Calculated properties

formula, system, theory, remark, "lg of the substrate-to-substrate uptake rate ratio, Cu(111) divided by SiOCH, T = 150 °C", "lg of the substrate-to-substrate uptake rate ratio, Cu(111) divided by SiOCH, T = 250 °C", "lg of the substrate-to-substrate uptake rate ratio, Cu(111) divided by SiOCH, T = 350 °C"
"bare Cu(111) versus methylated amorphous SiO2 (a model of SiOCH), with 2.8 Si-CH3 and 1.4 OH per nm²", "initial uptake of tetrakis(ethylmethylamido)hafnium with no inhibitor, precursor at 10 Pa", transition-state theory on optB88-vdW//r²SCAN+rVV10 (no better than guessing on published processes), "r2SCAN+rVV10 missed its lab check on sticking probabilities; first steps on ideal surfaces, not a film's selectivity; one patch of a glass that a learned potential made; the slab may have a lower form; this approach missed its lab check on selectivity; uptake on Cu(111) may be too high; uptake on SiOCH may be too high", 0.0, 0.0, -0.3